Calculated properties

Task: estimate the OFR2 result for orthorhombic TaLaO4 (remark: doubtful: it includes the strain energy of another functional's geometry).
Answer: formation energy -3.35 eV per atom

Q: What does CHGNet 0.3.0 (machine-learned potential) give for Ru2Si (space group Fm-3m) (at 4 GPa)?
A: The frequency of the lowest Γ-point optical mode (negative values denote imaginary frequencies) is 164.9 cm⁻¹.

Q: What does HSE06 give for Ca2SF2 (space group P-3m1) (remark: without LO-TO splitting)?
A: The highest-frequency Γ mode without LO–TO splitting is 330 cm⁻¹.

Task: estimate the PET-OMat-S (machine-learned potential) result for Al2Ga2BP5 (space group R3m).
Answer: elastic modulus C44 46.69 GPa, isotropic Poisson ratio (VRH) 0.252, empirical-model Hv 7.814 GPa, polycrystalline longitudinal sound velocity 7.054 km s⁻¹, isotropic aggregate VS 4.062 km s⁻¹ and ΘD (elastic) 503.2 K

Q: What does r2SCAN give for Ga2RhZn3 (space group Immm)?
A: The volume is 15.9 Å³/atom.

Task: estimate the HSE06 result for Pd2PtMg (space group P4/mmm) (+2% biaxial strain in the (001) plane).
Answer: volume 15.4 Å³/atom

Task: estimate the r2SCAN result for FeRh2Hf (space group P4/mmm) (remark: not the ground state).
Answer: density of states within about 0.2 eV of the Fermi energy 0.637 states/eV per atom, Fermi-surface average of vF 3.566 10⁵ m/s, spin polarization near EF -83.76 % and maximum site-projected spin moment 3.328 Bohr magnetons

Q: What does WC give for SrO2 (space group Cmcm) (-3% uniaxial strain along [100])?
A: The theoretical bandgap energy is 2.64 eV.